When gallium-site boron adjacent to gallium-site beryllium in gallium mononitride (net spin 1 μB at charge 0 and 0 μB at charge -1) is calculated with DD-r2SCAN (remark: the pair isn't bound at some charges; such values missed their lab check), the accepting-mode phonon energy ħΩ for charge state 0, along the 0/-1 configuration coordinate is 41 meV, the relaxation energy in charge state -1, from the equilibrium geometry of charge state 0 is 1.04 eV, the Huang–Rhys factor S for relaxation in charge state -1 from the geometry of charge state 0 is 24, the accepting-mode phonon energy ħΩ for charge state -1, along the 0/-1 configuration coordinate is 39 meV and the luminescence band width at 0 K for capture of an electron by the defect with charge 0 is 0.44 eV. When aqueous Si–N bond cleavage in Si(NH2)(OH)2-N(SiH3)2 (Si3N4 cluster model) by H2O with the assistance of NH3 (3 further explicit waters, etchant at 1 mol/L, associative path) is calculated with LC-ωPBE-D3(BJ)/SMD//B3LYP-D4 (remark: this method missed its lab check; the change with temperature is unreliable; ωB97M-V's Si-N barriers are far below those from measured etch rates), the log10 of the pseudo-first-order Eyring rate constant per bond in s⁻¹ at 80 °C and 1 mol/L etchant is 1.8. We ran rev-vdW-DF2 on SiH3N(CH3)2 adsorbed on a silicon-terminated CoSi2(111) slab precovered with 5.4 cobalt atoms per nm² (1.12 nm² cell) (remark: this method missed its lab check on clean surfaces; an adsorbed state may be short-lived; it may split as it lands; it binds differently on the clean surface) and found that its ΔΔE_ads vs. clean surface (positive = weaker binding) is -1.97 eV. When a Ga atom (bonded to 4 O at 1.82 to 1.86 Å) (the lower in coupling of 2 such) in amorphous Ga-Zn mixed oxide with a molar Ga-to-Zn ratio of 1:2 (defect-free, quenched sample 7) is calculated with HSE06 on r2SCAN geometries (remark: such values missed their lab check; a learned potential made the glass), the ⁷¹Ga quadrupolar coupling constant C_Q is 9.5 MHz. We ran HSE06 on aluminum-site yttrium adjacent to aluminum-site zinc in sapphire (aluminum(III) oxide) (charge 0, spin 1/2, about C1 symmetry, nucleus: O with 4 Al at 1.86 to 2.00 Å, 2.48 Å from the atom with the most spin) and found that its ¹⁷O hyperfine coupling (A_xx + A_yy + A_zz)/3 is -12.6 MHz, its axial component of the ¹⁷O hyperfine tensor, (A∥ − A_iso)/2 is -14.3 MHz, its local spin population from Voronoi analysis is 0.080 electrons, its N_s↑ − N_s↓ in the atom's PAW sphere is 0.002 electrons and its l = 1 component of the spin population in the atom's PAW sphere is 0.071 electrons. We ran r2SCAN-D4//ωB97X-D3(BJ) on gaseous NiH(iPr-amd) (name: (N,N'-diisopropylacetamidinato)hydridonickel) (remark: not checked against measurements; a ground state's spin is unsure) and found that its IE_ad is 6.98 eV. When a neutral S atom on As's site in clean GaAs(111)B-(2×2) surface (1.66 nm² cell) is calculated with RPBE//r2SCAN+rVV10 (remark: r2SCAN+rVV10 missed its lab check), the surface segregation energy from the fifth atomic layer to a threefold site (negative if favourable) is -0.47 eV. When γ-InSe (R3m) with 6.25 at.% of the In sublattice occupied by Zn (1.1×10^21 cm^-3) (bulk layered crystal, periodic array of neutral dopants, site beside 3 Se and 1 In (in its layer's lower half, along z), at the undoped r2SCAN+rVV10 lattice, site symmetry 3m, no spin-orbit coupling) is calculated with r2SCAN on r2SCAN+rVV10 geometries (remark: not checked against measurements; another form is close in energy, and other methods may prefer it), the magnetic moment per impurity atom is 0.31 μ_B, the magnetisation projected onto the Zn atom is 0.01 μ_B and the mag. moment on the atoms bonded to Zn is 0.09 μ_B. When an O atom (bonded to 2 Ga and 1 Zn at 1.81 to 2.00 Å) in amorphous Ga-Zn mixed oxide with a molar Ga-to-Zn ratio of 2:1 (defect-free, quenched sample 7) is calculated with r²SCAN (remark: such values missed their lab check; a learned potential made the glass), the ¹⁷O QCC (C_Q) is 5.69 MHz and the electric field gradient asymmetry parameter is 0.58. We ran rev-vdW-DF2 on r2SCAN+rVV10 geometries on one NH3 molecule in amorphous SiO2 with one OH group per six Si atoms (Si36O75H6 model) (at one cell's bottleneck, in a ring of 11 Si and 11 O atoms, centred 2.21 Å from the nearest atom of the undisturbed glass, closest contact H to O 2.02 Å) (remark: not checked against measurements; the glass is a bond-switching model; a lower path may be missing) and found that its overall permeation barrier along the optimal minimum-energy path (MEP) through the glass, referenced to the isolated gas species is 0.43 eV and its E_TS − E_min for diffusion (TS: highest point of the easiest path through the glass, min: lowest-energy site) is 1.34 eV. When the band of the O-H stretch of OH bonded to two Hf (one mode per cell) at the reacting site before the step O-H* + (O)2HfCl2* → (O)3HfCl* + HCl (earlier: HfCl4 binds at O-H and loses Cl as HCl, then the grafted group loses Cl as HCl to another O-H; one surface proton had also moved) on hydroxylated monoclinic HfO2(001) (bridging OH density 7.6 nm⁻²) (1.1 nm² cell) is calculated with PBEsol, the mean length of the bonds involved in the stretch is 0.972 Å. We ran PBEsol on the isolated Al adatom on Pd(111) at an A step (square microfacet) (remark: the same calculation in r2SCAN+rVV10 missed its lab check on barriers; the adatom is metastable, as it's lower once it enters or rearranges the surface) and found that its activation energy for adatom hopping on the upper terrace is 0.163 eV, its ledge diffusion barrier, hopping at the foot of the step is 0.608 eV, its downhill hopping barrier across the step, from the upper edge is 0.625 eV, its saddle-point energy for hopping down the step relative to the terrace-diffusion saddle point is 0.549 eV, its step-down diffusion barrier via atomic exchange, relative to the upper-edge site is 0.127 eV and its step-edge (Ehrlich–Schwoebel) barrier for interlayer exchange, descent saddle minus terrace saddle is 0.051 eV. When randomly placed S atoms on W sites in W (space group Im-3m) (3.0 per 100 lattice sites) is calculated with PBEsol, the minimum interatomic distance r_min for S-S pairs is 3.17 Å, the shortest S–W distance is 2.42 Å and the minimum interatomic distance r_min for W-W pairs is 2.67 Å. We ran rev-vdW-DF2 on an ordered monolayer of the carboxylic acid C11H5F17O2 (R-COOH → RCOO* + ½ H2, R = 1H,1H,2H,2H-perfluorodecyl) on pristine Al(111) (2.42 molecules per nm², 1 per cell) (remark: not checked against measurements; a thicker slab binds a little more weakly) and found that its energy of reaction per attached molecule starting from the unfunctionalised substrate and the gas (negative if downhill) is -2.37 eV and its grafting energy per unit area from the vapour onto the ungrafted surface (negative = favourable) is -5.7 eV/nm². When SiH3CH3(ads) → CH3(ads) + SiH3(ads) on Si-terminated MoSi2(112) (tetragonal phase) precovered with 9.7×10¹⁴ CO per cm² (1.24 nm² cell) is calculated with harmonic transition-state theory on optB88-vdW//rev-vdW-DF2 (remark: the same calculation in rev-vdW-DF2 missed its lab check on clean surfaces' barriers; the layer has a lower arrangement that the search missed; the barrier may be too high, as the path starts above the reactants' lowest state; the surface itself rearranges; counts from the reactant's rearranged layer; the top may be too high, as its layer is in a higher form than the reactant's; may include a further rebuilding of the surface; only an estimate, as no saddle converged), the log10 of the reactive sticking coefficient at 300 °C, neglecting site blocking by the layer is -20.5. We ran HSE06 on a C vacancy with 2 N in place of 2 Si beside it near the interface of SiO2 on the polar faces of 4H-SiC (3.8 Å into the 4H-SiC from interface 1, the Si face, (0001), of 4H-SiC against SiO2) (remark: one site in one model) and found that its net spin magnetic moment in charge state +1 is 1 μ_B and its max. Hirshfeld spin per atom (Si, q = +1) is 0.34 μ_B. We ran B3LYP-D4/C-PCM on the intermediate in the aqueous oxidation of the Si-P bond of SiH2(OH)-PH2 (a cluster model of phosphorus-doped silicon) by H2O2 with NH3 (3 further explicit waters, etchant at 1 mol/L, its parts already together, multistep oxidation; at this point: adduct) and found that its length of the Si–P bond to the leaving group is 2.307 Å. When the breaking of the silicon–silicon bond in Si(SiH3)2F-SiH3 (a molecular model of silicon) by the F⁻ anion with the NH4⁺ cation in water (3 further explicit waters, etchant at 1 mol/L, its parts already together, associative path) is calculated with ωB97M-V/C-PCM//B3LYP-D4 (remark: this method missed its lab check; B3LYP-D4 and ωB97M-V disagree, so the saddle may be misplaced), the ΔG‡ at 25 °C (maximum rise in G from the reactants or any prior minimum) is 76.0 kJ/mol and the per-bond log10 TST rate (rate in s⁻¹) for 1 M preassociated etchant at T = 25 °C is -0.5. We ran r2SCAN+rVV10 on the reaction Ge-Se + CH3OH → Ge-OCH3 + H-Se of one molecule with one Ge-Se bond in GeSe glass (at one 2.41 Å bond picked for a low transition state and for a low product, with the attacked Ge bonded to 1 Se and 3 Ge, and the leaving Se to 2 Ge at an angle of 113° to the bond, at the transition state) (remark: a learned potential made the glass; the attacked bond doesn't fully break) and found that its imaginary frequency (rest of the glass fixed) is 623 cm^-1, its leaving-group distance d(Ge–Se_lg) at the attacked Ge is 2.60 Å, its internuclear distance r between the attacked germanium and the oxygen of the attacking molecule is 1.92 Å, its r(O_mol···H_transferred) is 1.58 Å and its Se(leaving)–H(transferred) distance is 1.56 Å. We ran r²SCAN on a Ga atom (with a share of the trapped electrons; neighbours O at 1.90, 1.92 and 1.92 Å; nearest metal Ga at 3.08 Å; 1.56 Å from the defect) at an O vacancy with one H 2.6 Å away (charge -1; as H on metal; the missing O was bonded to 2 In and 1 Ga; the metals nearest to the vacant site are Ga at 1.6 Å, In at 1.9 Å, In at 2.0 Å, Ga at 3.6 Å and In at 3.7 Å) in amorphous In-Ga mixed oxide with a molar In-to-Ga ratio of 1:1 (remark: not checked against measurements; a learned potential made the glass; metals trap two of the electrons, and in HSE06 such forms are almost never as stable as charge +1; without the cell's charged background, about 0.2 eV higher per unit of positive charge; with the core hole its sign may differ) and found that its Ga 1s binding energy shift without final-state effects, relative to the Ga average in the defect-free film is -0.01 eV and its Ga 1s binding energy shift without final-state effects, relative to the same atom in the absence of the defect is 0.12 eV. We ran PBEsol on the step along [001] on the (110) surface of Rh (space group Fm-3m) (unreconstructed, one layer high, from the vicinal (210) surface with terraces 4.0 Å wide) (remark: rough, as it depends on the slab's thickness; such dipoles came out smaller than the few measured ones) and found that its dipole moment per step-edge period μ_step (positive for a work function decrease) is -0.006 D. When gaseous Mo(NtBu)Cl (name: (tert-butylimido)chloromolybdenum) is calculated with binary-encounter-Bethe (BEB) theory on G0W0 levels//ωB97X-D3(BJ) (remark: not checked against measurements), the total EI cross section (70 eV) is 22.9 Å², the total EI cross section (100 eV) is 22.1 Å², the total EI cross section (200 eV) is 17.4 Å², the total EI cross section (500 eV) is 10.1 Å² and the total EI cross section (1000 eV) is 6.11 Å². We ran LC-ωPBE-D3(BJ)/SMD//B3LYP-D4 on the aqueous oxidation of the Si-Si bond of Si(OH)3-SiH2PH2 (a cluster model of phosphorus-doped silicon) by H2O2 (3 further explicit waters, etchant at 1 mol/L, multistep oxidation) (remark: this method missed its lab check; in ωB97M-V/SMD it lies below a neighboring minimum, so is no barrier from that side) and found that its ΔG of TS2 vs. separated reactants (H transfer, 25 °C) is 65.6 kJ/mol. When zinc-site copper adjacent to oxygen-site sulfur in zinc monoxide (charge 0, spin 1/2, about Cs symmetry, nucleus: S with 1 Cu at 2.22 Å and 3 Zn at 2.25 to 2.26 Å, part of the defect, 2.22 Å from the atom with the most spin) is calculated with r2SCAN on HSE06 geometries (remark: the isotropic part lacks core polarization), the isotropic component of the sulfur-33 hyperfine interaction is 40.5 MHz and the b(³³S) [A∥ = a + 2b] is 15.2 MHz.